With r²SCAN, we obtain for tetragonal SrPbBr2F2 [P4mm] an electron eff. mass (ab plane) of 0.53 m_e and a me*[001] of 0.32 m_e.
With r²SCAN, we obtain for monoclinic Na2ZnPH [P21/m] a conduction-band effective mass along b of 0.35 m_e, an electron eff. mass (13° off the (100) normal) of 0.49 m_e and an electron effective mass me* at 13° from c of 1.4 m_e.
With r²SCAN, we obtain for trigonal Li2PrIrH8 [P-3m1] an electron eff. mass (ab plane) of 0.71 m_e and a me*[001] of 0.50 m_e.
With r²SCAN, we obtain for monoclinic EuHf(PO4)2 [C2/m] a conduction-band effective mass along b of 0.94 m_e, an electron effective mass me* at 4° from c of 1.2 m_e and an electron eff. mass (4° off the (100) normal) of 5.5 m_e.
Calculations on Magnéli phase Ti6O11 [P-1] with r2SCAN+U yield a me* at 3° from b of 3.6 m_e and an electron eff. mass (11° off the (100) normal) of 5.7 m_e.
With r2SCAN+rVV10, we obtain for C9H13ClO4 [P21] a conduction-band effective mass along b of 2.2 m_e, an electron eff. mass (16° off the (100) normal) of 14 m_e and an electron effective mass me* at 16° from c of 38 m_e.
Calculations on CdZn4Te4Se [Imm2] with r2SCAN+rVV10 yield a conduction-band effective mass along b of 0.12 m_e, a me*[001] of 0.12 m_e and a me*[100] of 0.12 m_e.
Calculations on Sr5La3Mn4W4O24 [P1] with r2SCAN+U yield an electron eff. mass (13° off the (100) normal) of 1.3 m_e, an electron effective mass at 20° from [1−1−1] of 1.4 m_e and a me* at 6° from b of 4.6 m_e.
With r²SCAN, we obtain for rhombohedral La2ZnSnO6 [R-3] an electron eff. mass (ab plane) of 0.65 m_e and a me*[001] of 0.43 m_e.
With r²SCAN, we obtain for triclinic Na2Cu7O2(SeO3)4Cl4 [P-1] a me* at 3° from b of 21 m_e.
With r²SCAN, we obtain for triclinic BaGa2(P2O7)2 [P-1] an electron effective mass at 11° from [1−10] of 0.49 m_e, an electron effective mass at 19° from [110] of 0.54 m_e and an electron effective mass me* at 7° from c of 0.60 m_e.
Calculations on tetragonal sodium tetraphenylboron [I-42m] with r2SCAN+rVV10 yield an electron eff. mass (ab plane) of 2.7 m_e and a me*[001] of 4.7 m_e.
With r²SCAN, we obtain for tetragonal Ba5Y8Zn4O21 [I4/m] an electron eff. mass (ab plane) of 6.8 m_e and a me*[001] of 1.1 m_e.
Calculations on CaMn2O4 [Fddd] with r2SCAN+U yield a me*[100] of 0.67 m_e, a conduction-band effective mass along b of 1.1 m_e and a me*[001] of 8.9 m_e.
Calculations on monoclinic Rb3SmTm2Te6 [C2/m] with r2SCAN+rVV10 yield a conduction-band effective mass along b of 0.42 m_e, a me*[100] of 0.42 m_e and a conduction-band effective mass normal to the (001) plane of 0.72 m_e.
Calculations on triclinic C10H13N3O6 [P1] with r2SCAN+rVV10 yield a me* at 13° from b of 4.1 m_e and an effective mass of electrons at an angle of 4° to the crystallographic a axis of 15 m_e.
Calculations on rhombohedral K2RhTe3O12 [R-3m] with r²SCAN yield an electron eff. mass (ab plane) of 22 m_e and a me*[001] of 4.4 m_e.
With r2SCAN+rVV10, we obtain for orthorhombic La3BiSe6 [Cmc21] a conduction-band effective mass along b of 0.83 m_e, a me*[100] of 0.94 m_e and a me*[001] of 1.4 m_e.
Calculations on rhombohedral MgAl4VO8 [R3m] with r2SCAN+U yield an electron eff. mass (ab plane) of 0.43 m_e and a me*[001] of 0.37 m_e.
Calculations on C7H14Cl2N6OS2 [P-1] with r2SCAN+rVV10 yield a me* at 14° from b of 4.1 m_e and an effective mass of electrons at an angle of 6° to the crystallographic a axis of 14 m_e.
Calculations on tetragonal CsK2MnH6 [I4/mmm] with r²SCAN yield an electron eff. mass (ab plane) of 1.1 m_e and a me*[001] of 0.85 m_e.
Calculations on Ba2MnF6 [I4/mmm] with r2SCAN+U yield an electron eff. mass (ab plane) of 0.60 m_e and a me*[001] of 0.63 m_e.
Calculations on orthorhombic Ba2LaCu2CoO7 [Pmmm] with r2SCAN+U yield a conduction-band effective mass along b of 0.22 m_e, a me*[100] of 3.4 m_e and a me*[001] of 16 m_e.
With r²SCAN, we obtain for monoclinic SnNb(PO4)2 [C2/m] a conduction-band effective mass along b of 4.6 m_e, an effective electron mass along a* of 4.8 m_e and a me*[001] of 12 m_e.
Calculations on C12H18Cl4N2 [P-1] with r2SCAN+rVV10 yield a me*[100] of 4.9 m_e and a me* at 6° from b of 23 m_e.
With r2SCAN+rVV10, we obtain for rhombohedral SrPuBr6 [R-3] an electron eff. mass (ab plane) of 25 m_e and a me*[001] of 8.2 m_e.
Calculations on monoclinic Na4SnO3 [Cc] with r²SCAN yield an electron effective mass at 3° from [10−1] of 0.75 m_e and an electron effective mass at 4° from [101] of 1.2 m_e.
With r2SCAN+rVV10, we obtain for triclinic C22H12N2O2S [P-1] a me*[100] of 3.1 m_e and a me* at 9° from b of 33 m_e.
With r2SCAN+U, we obtain for monoclinic BaCoCr2O8 [C2/m] a conduction-band effective mass along b of 1.2 m_e, an effective mass of electrons at an angle of 3° to the crystallographic a axis of 2.0 m_e and a conduction-band effective mass at 3° from the normal to the (001) plane of 4.3 m_e.
With r2SCAN+rVV10, we obtain for Tl5InO4 [C2/m] an electron effective mass at 26° from [101] of 0.23 m_e, a conduction-band effective mass along b of 0.37 m_e and an electron effective mass at 14° from [10−1] of 0.49 m_e.
With r²SCAN, we obtain for rhombohedral NaTl2Rh3F12 [R-3m] an electron eff. mass (ab plane) of 2.7 m_e.
Calculations on Rb3TaTe2Se2 [Fmm2] with r2SCAN+rVV10 yield a conduction-band effective mass along b of 0.64 m_e, a me*[100] of 1.3 m_e and a me*[001] of 1.8 m_e.